Q: What does DFT-r2SCAN give for hafnium niobium carbide (HfNbC₂) (R3̄m, No. 166)?
A: The mean net atomic charge of Hf from Bader analysis is 2.03 e, the mean net atomic charge of Nb from Bader analysis is 1.88 e and the mean net atomic charge of C from Bader analysis is -1.96 e.

Task: estimate the DFT-r2SCAN result for RhIrPt₂ intermetallic (Pmm2, No. 25).
Answer: mean net atomic charge of Rh from Bader analysis 0.20 e, mean net atomic charge of Ir from Bader analysis 0.05 e and mean net atomic charge of Pt from Bader analysis -0.13 e

Task: estimate the DFT-r2SCAN result for Ca₂PdPt₄Sn₃ intermetallic (P4̄m2, No. 115).
Answer: mean net atomic charge of Ca from Bader analysis 1.44 e, mean net atomic charge of Pd from Bader analysis -0.40 e, mean net atomic charge of Pt from Bader analysis -1.04 e and mean net atomic charge of Sn from Bader analysis 0.56 e

Task: estimate the r2SCAN+rVV10 result for K₂Sc₂Sb₂S (I4/mmm, No. 139).
Answer: mean net atomic charge of K from Bader analysis 0.76 e, mean net atomic charge of Sc from Bader analysis 1.63 e, mean net atomic charge of Sb from Bader analysis -1.66 e and mean net atomic charge of S from Bader analysis -1.48 e